Calculations on C7H9N (#15) (at 1.5 GPa) with r²SCAN+rVV10 yield a calculated band gap of 3.7 eV.
With PBEsol, we obtain for Na2Sb2SeS3 (#166) (remark: doubtful: the cell's symmetry or starting geometry may have kept it from a lower structure) a ΔE relative to the Pm configuration of 4.438 meV atom⁻¹.
With rVV10, we obtain for the manganese tin selenide MnSnSe4 (#10) (parallel spin configuration) an average DOS within approximately ±0.4 eV of the Fermi level of 0.393 states/eV per atom, a degree of spin polarisation around E_F of -5.81 % and a largest local magnetic moment (spin contribution) of 2.891 Bohr magnetons.
With r²SCAN, we obtain for the calcium palladium tin germanide CaPdSnGe (#160) (constrained to the CaPdGaGe lattice) an avg. NN distance r_NN of 2.648 Å and an average of the 3 shortest interatomic distances from the Sn site of 2.556 Å.
Calculations on the tungsten nickel silicide WNi2Si3 (#26) ((100) in-plane biaxial strain of +1.5%) with r²SCAN yield an a of 3.385 Å, a unit cell dimension b of 8.772 Å, a lattice constant c of 5.260 Å, a ρ of 8.196 g/cm³, an avg. NN distance r_NN of 2.313 Å and a shortest W nearest-neighbour distance of 2.498 Å.
With r²SCAN+rVV10, we obtain for the Pt-Ni-Ag-Al compound Pt2NiAgAl6 (#156) a heat of formation of -0.7 eV atom⁻¹.
With rVV10, we obtain for UFe2Ge2 (I4/mmm) a heat of formation of -0.2 eV atom⁻¹.
Calculations on SbAs3Se6 (#11) (-1.6% strain applied along the [100] axis) with PET-OMAD-S+D3(BJ) (machine-learned potential) yield an elastic strain energy of 0.928 meV atom⁻¹ and a uniaxial tensile stress (negative in compression) of -0.818 GPa.